Within r2SCAN+D3(BJ), Br_Cl (3-fold site) in AgNaCl6 in #2 (1 in 24) is found to have a computed widest gap near the Fermi level of 1.943 eV and a computed gap between filled and empty levels of 0.969 eV.
Within HSE06, neutral v_Ca in Sn2Ca6NF in #225 (30-atom cell) is found to have a computed widest gap near the Fermi level of 0.275 eV and a computed gap between filled and empty levels of 0.000 eV.
A neutral Ba-on-Sr antisite (site 2 of 2) in BaSr3S4 in Cmmm (48-atom cell) was studied in r²SCAN, where its computed widest gap near the Fermi level equals 2.737 eV and its computed gap between filled and empty levels equals 2.737 eV.
Within DD-r2SCANH, neutral v_O (site 2 of 4) in MnBa2As2O8 in #2 (26-atom cell) is found to have a computed widest gap near the Fermi level of 5.190 eV, a computed gap between filled and empty levels of 5.190 eV, a net spin moment of the cell of 10 μB and a largest spin moment on one atom of 4.415 μB.
Within optB86b-vdW, Pd_Al in tialite (dialuminium titanium pentaoxide) (25% Pd) is found to have a computed widest gap near the Fermi level of 0.361 eV and a computed gap between filled and empty levels of 0.361 eV.
Within PBEsol0, Ru_Al in aluminium nitride (AlN) in #216 (3.7% Ru) (remark: doubtful: the moment doesn't fit the electron count, so bands are partly filled on this k-mesh) is found to have a computed widest gap near the Fermi level of 1.593 eV, a computed gap between filled and empty levels of 0.000 eV, a net spin moment of the cell of 0.750 μB and a largest spin moment on one atom of 0.451 μB. As measured, undoped AlN (zincblende, F-43m) has a band gap of 5.4 eV (indirect).
Within B3LYP, PtSnZr2Se8 in #156 is found to have a computed widest gap near the Fermi level of 0.987 eV and a computed gap between filled and empty levels of 0.987 eV.
LaGe2NbO8 in I-4 was studied in HSE06, where its computed widest gap near the Fermi level equals 4.133 eV and its computed gap between filled and empty levels equals 4.133 eV.